Simulation summary

crystal	symmetry	system	functional	remark	result
BaTeI	C2/m	Se incorporated on the I sublattice, sublattice concentration 1/10	DFT-HSE06	doubtful: the cells may be in different spin or electronic states, so their differences needn't come from the stated change	computed maximum gap around the Fermi energy 1.282 eV
K2HgTe2	Ibam	Se substituting for Te, 1 in 12	DFT-r2SCAN	-	computed maximum gap around the Fermi energy 1.405 eV; computed energy separation between the highest filled and lowest empty states 1.405 eV
Na2PbCdCl6	R3	-	DFT (LDA)	-	computed maximum gap around the Fermi energy 3.174 eV; computed energy separation between the highest filled and lowest empty states 3.174 eV
Pb7S5Se2	P-1	-	BLYP	-	computed maximum gap around the Fermi energy 0.585 eV; computed energy separation between the highest filled and lowest empty states 0.585 eV